{"compound": "wurtzite AlN", "space_group": "P63mc", "system": "Zr on Al's site, charge -1, 2 unpaired electrons, no free-carrier scattering, 1e20 defects/cm³, averaged over directions", "method": "r2SCAN + T-matrix and Boltzmann transport", "remark": "this method missed its lab check on dopants that give free carriers; leaves out scattering by the defect's spin or reorientation", "LTC at 300 K with the defect modelled solely by its mass difference ΔM [W m-1 K-1]": 162}
{"compound": "m-hafnium(IV) oxide", "system": "substitutional B impurity at the Hf site (B_Hf), q = +3, B relaxed off-site to a vacancy–interstitial-like geometry, no electron–phonon scattering, defect density 1e20 cm⁻³, isotropic average", "method": "r2SCAN + T-matrix and Boltzmann transport", "remark": "this method missed its lab check on dopants that give free carriers; the defect's scattering is probably a little low; the host's anharmonic force constants fit less well than usual", "lattice thermal conductivity κ_L at 300 K including only the force-constant perturbation of the defect [W m-1 K-1]": 8.63}
{"compound": "alpha-Al2O3", "space_group": "R-3c", "system": "interstitial C, charge -2, no free-carrier scattering, 1e20 defects/cm³", "method": "r2SCAN + T-matrix and Boltzmann transport", "remark": "this method missed its lab check on dopants that give free carriers; the defect's scattering is probably a little low", "lattice thermal conductivity perpendicular to the c axis at 300 K [W m-1 K-1]": 27.3, "κ_L ∥ c at 300 K [W m-1 K-1]": 28.2}
{"compound": "ZnInGaO4", "space_group": "R3m", "system": "Hf on Ga's site, ordered model, charge +1, no free-carrier scattering, 1e20 defects/cm³", "method": "r2SCAN + T-matrix and Boltzmann transport", "remark": "this method missed its lab check on dopants that give free carriers; the defect's scattering is probably a little low; the real, disordered material conducts heat much less well", "κ_L ∥ c at 300 K [W m-1 K-1]": 15.4}